First-principles data

MS1 gives Pb at the In position (Pb$_\text{In}$) (site 1 of 2) in Al$_3$GaIn$_2$P$_6$ (P3m1) (1 in 6) (remark: doubtful) a net spin magnetization integrated over the cell of 0.993 μB.

SevenNet-0 (machine-learned potential) predicts that Br$_5$ClKV$_2$ (Cm) has a transverse wave speed c$_T$ in a polycrystalline solid of 1.263 km/s and a Debye temperature from elastic constants of 133.3 K.

r²SCAN+D3(BJ) gives SSc$_6$Se$_5$ (010) (C2/m) (17.1 Å film) a surface energy σ of 1.1 J/m^2.

r²SCAN gives a neutral Cu-site vacancy (V$_\text{Cu}$) (7-fold site) in Cu$_3$Ge$_2$Sr (P6$_3$/mmc) (36-atom cell) a mean outward NN displacement Δr around the defect of -0.129 Å and a maximum change in position of a host atom of 0.293 Å.